First-principles data

DFT-PBEsol gives CuAu-ordered GaP$_{0.5}$As$_{0.5}$ a single-crystal elastic constant C33 of 121.5 GPa, a single-crystal elastic constant C44 of 60.49 GPa, a Poisson's ratio (Hill) of 0.242, an empirically predicted hardness H$_{V}$ of 7.242 GPa, an aggregate compressional wave velocity V$_{P}$ of 5.433 km/s and a speed of sound (shear waves, polycrystal) of 3.170 km/s.
DFT-PBE gives TiWSeS (P3m1) a single-crystal elastic constant C33 of 306.3 GPa, a single-crystal elastic constant C44 of 129.5 GPa and an ω$_{max}$(Γ) of the simulation cell of 326.1 cm-1.